DFT results

Task: estimate the hybrid DFT (HSE06) result for PbGa2O4 in Ama2.
Answer: enthalpy of formation -1.72 eV per atom

Q: What does r2SCAN+rVV10 give for MnTi2S6 in C2/m?
A: The enthalpy of formation is -1.25 eV per atom.

Q: What does DFT (r2SCAN) give for Zr2CoAl8 in P4/mmm?
A: The enthalpy of formation is -0.50 eV per atom.

Task: estimate the DFT (r2SCAN) result for zircon terbium vanadate.
Answer: enthalpy of formation -3.31 eV per atom

Q: What does r2SCAN+rVV10 give for Sr2ScNbO6 in P21/c?
A: The enthalpy of formation is -3.49 eV per atom.

Task: estimate the DFT (r2SCAN) result for Y2Sc2Ga2O in I4/mmm.
Answer: enthalpy of formation -1.46 eV per atom

Q: What does r2SCAN+rVV10 give for Rb2P2S6 in Immm?
A: The enthalpy of formation is -0.82 eV per atom.

Q: What does DFT (r2SCAN) give for eta-carbide-type Mo3Fe3N?
A: The enthalpy of formation is -0.14 eV per atom.

Task: estimate the DFT (r2SCAN) result for gamma-yttrium disilicate.
Answer: enthalpy of formation -3.50 eV per atom

Q: What does DFT (r2SCAN) give for Zr3TaCo8 in R3m?
A: The enthalpy of formation is -0.16 eV per atom.

Task: estimate the r2SCAN+rVV10 result for ordered ScSe0.75S0.25 in Cmmm.
Answer: enthalpy of formation -1.92 eV per atom

Task: estimate the DFT (r2SCAN) result for Ca2Rh3Si5 in C2/c.
Answer: enthalpy of formation -0.84 eV per atom

Task: estimate the hybrid DFT (HSE06) result for ordered ZnGe0.5Si0.5N2 in P21.
Answer: enthalpy of formation -0.56 eV per atom

Task: estimate the r2SCAN+rVV10 result for Y2Bi2O in C2/m.
Answer: enthalpy of formation -1.86 eV per atom

Task: estimate the r2SCAN+rVV10 result for triclinic CaGe2O5.
Answer: enthalpy of formation -2.35 eV per atom

Q: What does r2SCAN+U give for Sr3MnTi2O9 in P-3m1?
A: The enthalpy of formation is -3.16 eV per atom.

Task: estimate the r2SCAN+U result for BaMn2Fe4O11 in Cc.
Answer: enthalpy of formation -1.98 eV per atom

Q: What does DFT (r2SCAN) give for Hf5Sn3O in P63/mcm?
A: The enthalpy of formation is -0.93 eV per atom.

Q: What does DFT (r2SCAN) give for Hf2NbMn3 in P21/m?
A: The enthalpy of formation is 0.02 eV per atom.

Task: estimate the r2SCAN+rVV10 result for CaGeSe2 in Pm.
Answer: enthalpy of formation -1.25 eV per atom

Task: estimate the DFT (r2SCAN) result for CaSn5O11 in Cmcm.
Answer: enthalpy of formation -1.95 eV per atom

Q: What does rev-vdW-DF2 give for LiSr2Ge in R3m?
A: The enthalpy of formation is -0.38 eV per atom.

Task: estimate the DFT (r2SCAN) result for PdSbAs in P213.
Answer: enthalpy of formation -0.33 eV per atom

Q: What does r2SCAN+rVV10 give for ZrSnTe4 in Cmc21?
A: The enthalpy of formation is -0.64 eV per atom.